| compound | space group | method | remark | result |
|---|---|---|---|---|
| orthorhombic CuPd$_{3}$O$_{6}$ | Cmmm, orthorhombic | r2SCAN+U | - | highest magnetic moment on any atom 0.70 μB; magnetization 0.00 T; absolute value of the spin polarization at E$_{F}$ 0.00 %; energetic preference for ferromagnetism over the lowest-lying alternative ordering -14 meV per magnetic atom |
| tetragonal Cu$_{11}$CoIn$_{4}$S$_{16}$ | P$\bar{4}$, tetragonal | r2SCAN+rVV10 | - | highest magnetic moment on any atom 2.19 μB; magnetization 0.00 T; absolute value of the spin polarization at E$_{F}$ 0.00 %; energetic preference for ferromagnetism over the lowest-lying alternative ordering -9 meV per magnetic atom |
| ScB | Cmcm | r2SCAN+rVV10 | the magnetic order is undecided | highest magnetic moment on any atom 0.12 μB; magnetization 0.11 T; absolute value of the spin polarization at E$_{F}$ 48 % |
| orthorhombic TiWO$_{2}$ | Pmn2$_{1}$, orthorhombic | r2SCAN | the magnetic order is undecided | highest magnetic moment on any atom 0.21 μB; magnetization 0.04 T; absolute value of the spin polarization at E$_{F}$ 53 %; energetic preference for ferromagnetism over the lowest-lying alternative ordering -0.2 meV per magnetic atom |
| monoclinic Li$_{2}$CrO$_{3}$ | C2/m, monoclinic | r2SCAN+U | - | highest magnetic moment on any atom 1.67 μB; magnetization 0.00 T; energetic preference for ferromagnetism over the lowest-lying alternative ordering -7 meV per magnetic atom |
| orthorhombic Na$_{4}$CuO$_{3}$ | Immm, orthorhombic | r2SCAN+U | - | highest magnetic moment on any atom 0.54 μB; magnetization 0.00 T; energetic preference for ferromagnetism over the lowest-lying alternative ordering -186 meV per magnetic atom |
| NiPtS2Br2 | P-3m1 | r2SCAN+rVV10 | - | highest magnetic moment on any atom 1.52 μB; magnetization 0.00 T; energetic preference for ferromagnetism over the lowest-lying alternative ordering -2 meV per magnetic atom |
| monoclinic Fe$_{6}$O$_{7}$ | P2$_{1}$/c, monoclinic | r2SCAN+U | - | highest magnetic moment on any atom 3.90 μB; magnetization 0.00 T; energetic preference for ferromagnetism over the lowest-lying alternative ordering -76 meV per magnetic atom |
| Gd2O2Te | I4/mmm | r2SCAN | - | highest magnetic moment on any atom 6.85 μB; magnetization 0.00 T; energetic preference for ferromagnetism over the lowest-lying alternative ordering -6 meV per magnetic atom |
| WO2 | Fm-3m | r2SCAN+U | - | highest magnetic moment on any atom 1.14 μB; magnetization 0.77 T; energetic preference for ferromagnetism over the lowest-lying alternative ordering 31 meV per magnetic atom |
| monoclinic FeCr$_{2}$Te$_{4}$ | C2/m, monoclinic | r2SCAN | - | highest magnetic moment on any atom 3.28 μB; magnetization 0.67 T; absolute value of the spin polarization at E$_{F}$ 36 %; energetic preference for ferromagnetism over the lowest-lying alternative ordering 15 meV per magnetic atom |
| KTi3Te6 | P-31m | r2SCAN+rVV10 | the magnetic order is undecided | highest magnetic moment on any atom 0.43 μB; magnetization 0.04 T; absolute value of the spin polarization at E$_{F}$ 80 %; energetic preference for ferromagnetism over the lowest-lying alternative ordering 0.0 meV per magnetic atom |